Simulation summary

formula, space group, system, theory, result
Cr2TiS6, "C2/m, no. 12", under uniaxial strain of +0.75% in the [010] direction, PBEsol+DMFT, max. long-lived d moment (PM state) 2.537 μ_B; maximum equal-time d-shell moment 2.937 μ_B
Al2Cu3AgNi2, "R3m, no. 160", -, PBEsol+DMFT, max. long-lived d moment (PM state) 0.073 μ_B; maximum equal-time d-shell moment 0.956 μ_B; m*/m_band 1.194
AlGaFe, "Pmmm, no. 47", -, PBEsol+DMFT, max. long-lived d moment (PM state) 0.386 μ_B; maximum equal-time d-shell moment 1.711 μ_B; m*/m_band 1.469
Fe13Ge3, Pm-3m, "+1.5% biaxial strain in the (001) plane, other dimensions held", PBEsol+DMFT, max. long-lived d moment (PM state) 2.332 μ_B; maximum equal-time d-shell moment 2.588 μ_B
PtPdRb2O4, "C2, no. 5", C2 atomic arrangement, PBEsol+DMFT, max. long-lived d moment (PM state) 0.063 μ_B; maximum equal-time d-shell moment 0.872 μ_B; m*/m_band 1.009
MnBaAs, "P4/nmm, no. 129", -, PBEsol+DMFT, max. long-lived d moment (PM state) 2.797 μ_B; maximum equal-time d-shell moment 3.144 μ_B
CoMn2Ge, "P4/mmm, no. 123", "(001) biaxial strain, ε = -3%", PBEsol+DMFT, max. long-lived d moment (PM state) 2.149 μ_B; maximum equal-time d-shell moment 2.727 μ_B
Ni2ZrSi5, "I4/mmm, no. 139", -, PBEsol+DMFT, max. long-lived d moment (PM state) 0.049 μ_B; maximum equal-time d-shell moment 0.957 μ_B; m*/m_band 1.066